compound & space group & case & functional & remark & electron effective mass [m0] & experimental value \\
\hline
HfSn2S5Se & Cm & at 0.5 GPa & LDA & - & 0.94 & - \\
wakefieldite (YVO4) & - & biaxial ε∥ = +1%, (100) plane & PBEsol & - & 1.11 & - \\
C10H10O4Se2 & #2 & using the C10H10O4S2 cell parameters & MVS & - & 1.61 & - \\
Al2 O6 Pb1 Zr1 & #155 & - & r2SCAN & - & 1.31 & - \\
Ba3Mg2Cu2As4 & P-3m1 & - & LDA & doubtful: the gap is so narrow that the bands may be inverted & 0.53 & - \\
C12H12Se4 & C2/m & at 4.5 GPa & rVV10 & - & 0.77 & - \\
Cd1 F1 O2 Sb1 & #11 & [010] axis strained uniaxially by -1% & rev-vdW-DF2 & - & 1.00 & - \\
As1 P1 Pb2 Rb2 & #160 & using the Cs2Pb2AsP cell parameters & r2SCAN & - & 0.32 & - \\
Al3 Ga5 Se5 Te3 & #156 & P = 0.5 GPa & HSE06+D3 & - & 0.50 & - \\
C6F4S4 & P21/c & - & HSE06+D3(BJ) & - & 1.31 & - \\
hexagonal close-packed Ar & - & - & LDA & - & 0.50 & Ar (solid, Fm-3m): electron mass 0.5 m_e (from Wannier series of Xe impurity, impurity exciton spectra) \\
Cd1 Li2 Mg1 Sb2 & #115 & using the Li2MgCdBi2 cell parameters & PBEsol+D3(BJ) & - & 0.09 & - \\
BaAlBO3F2 & P63/m & at 8 GPa & LMBJ & - & 1.16 & - \\
PbCu2GeO4 & I222 & - & r2SCAN & - & 1.10 & - \\
Al2 Ca1 S4 & #97 & - & PBEsol & - & 0.48 & - \\
delafossite AgAlO2 & R-3m & -1.5% uniaxial strain along [11-20] & HLE16 & - & 0.48 & - \\
Al4 As3 Ga2 P3 & #6 & biaxial ε∥ = -1.5%, (001) plane & r2SCAN & - & 0.33 & - \\
Ag1 F1 Pb1 Se1 & #129 & +2% (001) biaxial strain, out-of-plane dimension fixed & r2SCAN+rVV10 & - & 0.71 & - \\
Cd3 O8 Pb5 & #8 & - & PBEsol & - & 1.02 & - \\
F4 Na2 Zn1 & #139 & - & HSE06 & - & 0.53 & - \\
α-La2WO6 & - & biaxial ε∥ = -1.5%, (001) plane & HISS & - & 1.40 & - \\
β-Li3TaO4 & C2/c & -2% uniaxial strain along [100] & r2SCAN & doubtful & 1.73 & - \\
Ba2AlGaSn2H2 & P3m1 & - & r2SCAN & - & 0.08 & - \\
C4H6 & #12 & - & LDA & - & 0.91 & - \\